First-principles data

DFT-r2SCAN run on Ga₂GdNi in Cmmm, #65, (100) face finished: surface energy = 1.50 J/m²
DFT-r2SCAN run on SrPd2Ag3 in P6/mmm, (20-21) surface finished: surface energy = 1.02 J/m²
DFT-r2SCAN run on BaY6Si3B6O24F2 in P3m1, (20-21) surface finished: surface energy = 1.44 J/m²
DFT-r2SCAN run on Hg₂S₃Zn in Cmc2₁, #36, (110) face finished: surface energy = 0.28 J/m²
DFT-r2SCAN run on AlCNSi in P3m1, #156, (11-21) face (remark: may be polar) finished: surface energy = 1.50 J/m²
DFT-r2SCAN run on O₃₂SiSn₃Ti₁₂ in C2, #5, (010) face finished: surface energy = 1.22 J/m²
DFT-r2SCAN run on Ba₃Nb₂O₉Sr in P6₃/m, #176, (10-11) face (remark: perhaps lowered by a distortion) finished: surface energy = 0.99 J/m²
r²SCAN+rVV10 run on tetragonal bismuthyl bromide, (001) face finished: surface energy = 0.16 J/m²
DFT-r2SCAN run on Ga₂₄Ge₅O₄₈Zr in P2/m, #10, (101) face finished: surface energy = 0.85 J/m²
r²SCAN+U run on popovite (As₂Cu₅O₁₀), (001) face finished: surface energy = 0.73 J/m²
DFT-r2SCAN run on CaGaSm in Pnma, #62, (210) face finished: surface energy = 0.93 J/m²
DFT-r2SCAN run on Ca₁₁CdO₁₆Sr₄ in I4/mmm, #139, (001) face finished: surface energy = 0.67 J/m²
r²SCAN+rVV10 run on LiSiF5 in C2/c, (11-1) surface finished: surface energy = 0.32 J/m²
DFT-r2SCAN run on cobalt digermanide in Cmce, #64, (111) face, no spin finished: surface energy = 1.19 J/m²
DFT-r2SCAN run on D022 hafnium trialuminide, (001) face finished: surface energy = 1.94 J/m²
DFT-r2SCAN run on Nb₃W₅ in Im-3m, #229, (211) face finished: surface energy = 3.38 J/m²